First-principles data

| Formula | Case | Theory | Remark | Result |
|---|---|---|---|---|
| sapphire (alumina) | Li_Al, ground-state structure at each charge state q | HSE06 | not checked against measurements | lowest principal value of the elastic dipole tensor for q = -2, EF = E_VBM (positive = expansive) -3.3 eV; P2 (principal elastic dipole components ordered P1 ≤ P2 ≤ P3, positive = expansive), q = -2, EF = E_VBM 12.9 eV; largest principal elastic dipole component, q = -2, Fermi level referenced to and set at the VBM (positive sign for lattice dilation) 12.9 eV |
| an isolated pair of neutral Mg and Kr atoms | lowest electronic state found, relative to the separate atoms | scalar-relativistic CCSD(T) | not checked against measurements | pair interaction energy at an interatomic distance of 1.1 Å 62.47 eV; pair interaction energy at an interatomic distance of 1.2 Å 44.66 eV; pair interaction energy at an interatomic distance of 1.3 Å 31.77 eV; pair interaction energy at an interatomic distance of 1.4 Å 22.47 eV; pair interaction energy at an interatomic distance of 1.5 Å 15.87 eV; pair interaction energy at an interatomic distance of 1.6 Å 11.23 eV |